| Crystal | System | Theory | Remark | Result |
|---|---|---|---|---|
| melt-quenched amorphous InGaZnO$_{4}$ (quench rate 270 K/ps) | In atom (with a share of the trapped electrons; neighbours O at 2.10, 2.19 and 2.23 Å; nearest metal Zn at 2.65 Å; 2.6 Å from the defect) at interstitial H (charge -1; as a hydroxyl; nearest metals Ga at 2.4 Å, In at 2.6 Å, In at 2.6 Å, Zn at 3.0 Å and Ga at 3.2 Å) | DFT-r2SCAN | such values missed their lab check, which had only other elements; a learned potential made the glass; it may ionize in a larger cell; metals trap two of the electrons, and in HSE06 such forms are almost never as stable as charge +1; includes a lasting rearrangement of the glass | ¹¹⁵In quadrupolar coupling constant C_Q 292 MHz; electric-field-gradient (EFG) asymmetry η 0.68 |
| Pca2_1 HfO$_{2}$:Y with 6.25% Y on the cation sublattice and 1.56% compensating plus 1.56% uncompensated V_O on the O sublattice | unstressed, a single quasi-random Hf$_{30}$Y$_{2}$O$_{62}$ supercell, uniform P reversal in which polar and spacer layers trade places | HSE06 on r²SCAN+rVV10 geometries | not checked against measurements | barrier height for polarization switching 60.0 meV per formula unit |